Simulation summary

formula & symmetry & theory & result \\
\hline
trigonal Tl$_{2}$S (thallous sulfide) & P31m & r2SCAN+rVV10 & effective mass of electrons in the (001) plane 0.55 mₑ; electron effective mass along the c axis 0.43 mₑ \\
tetragonal SrLaAlO$_{4}$ (LSAO) & I4mm & r2SCAN & effective mass of holes in the a–b plane 2.3 mₑ; c-axis hole effective mass 1.4 mₑ \\
NaCrP2O7 & P21/c & r2SCAN+U & Cr NQCC (absolute value) 1.49 MHz; highest Cr NQR frequency 0.753 MHz \\
hexagonal intermetallic NiSn & P6$_{3}$/mmc & r2SCAN & ε$_{2}$ at 3 eV excluding the intraband (Drude) term 16; ε$_{2}$ at 5 eV excluding the intraband (Drude) term 7.5 \\